Simulation summary

Calculations on gaseous ZrCl3I (name: trichloroiodozirconium) with r²SCAN-D4//ωB97X-D3(BJ) (remark: not checked against measurements; probably a little low, as the bonds to iodine come out too short) yield a vertical electron affinity of 1.14 eV and a VDE (anion) of 2.04 eV.
With HSE06 on r²SCAN geometries, we obtain for slip by 1/6[11-2] on (111) in cadmium telluride [F-43m, no. 216] (glide-set plane neighbouring an intrinsic fault, as for twin growth) (remark: not checked against measurements) a γ_usf above the defect-free crystal, relaxed only along the plane normal of 497 mJ/m² and a generalised planar fault energy at full slip, measured from the fault-free crystal, with relaxation restricted to the normal direction of 11.2 mJ/m².